* Ni₃ISn₂N (space group No. 160), -1.5% uniaxial strain along [1-100], other dimensions held: PBEsol average DOS within approximately ±0.2 eV of the Fermi level 0.471 states/eV per atom, energy relative to the unstrained structure 1.063 meV per atom, longitudinal stress in uniaxial tension (+) or compression (−) -1.247 GPa
* KCrF₄ (space group No. 227): PBE+U V/N 13.3 Å^3/atom
* SnSi2 (space group Fm-3m): LAK average DOS within approximately ±0.2 eV of the Fermi level 0.490 states/eV per atom, Fermi velocity averaged over the Fermi surface 12.78 10⁵ m/s, relative total energy (P3̄m1 phase taken as zero) 844.9 meV per atom
* ordered In₀.₅Ga₀.₅P₀.₅As₀.₅ (space group No. 6), +3% biaxial strain in the (100) plane, other dimensions held: PBEsol mean nearest-neighbour distance 2.490 angstrom, minimum first-shell distance around In 2.578 angstrom, first-shell In bond distance (max.) 2.669 angstrom
* iron dibromide (space group No. 136): AM05 (remark: not the ground state) computed bandgap energy 0.00 eV
* C14 Laves phase TiFe₂ (space group No. 194), -0.8% biaxial strain in the (0001) plane: r2SCAN (remark: doubtful) magnetization M 1.00 μ_B/atom
* Ta2O5 (space group Cmmm): PBE (remark: doubtful: it includes the strain energy of another functional's geometry) enthalpy of formation -2.80 eV atom⁻¹; vs observed: Ta2O5 (phase not stated): formation enthalpy = -2050 kJ/mol (293 K)
* Al6P5N (space group P31m), -1.2% biaxial strain in the (0001) plane: PBEsol lattice strain perpendicular to the (0001) planes 0.640 %
* CaCdZnSe₃ (space group No. 156): PBEsol lowest zone-centre optic mode frequency (negative when imaginary) 18.53 cm⁻¹
* Cu2WO4 (space group Fd-3m): PBEsol hole effective mass mh* harmonically averaged over directions 2.495 m₀
* carborundum (space group No. 194): r2SCAN+D3(BJ) (remark: doubtful: it includes the strain energy of another functional's geometry) relative total energy (Cm phase taken as zero) 521.8 meV per atom
* rutile tin(IV) oxide, +0.75% uniaxial strain along [001]: GLLB-SC computed min. direct gap 2.528 eV; vs observed: unstrained SnO2 (P42/mnm): band gap = 3.54 eV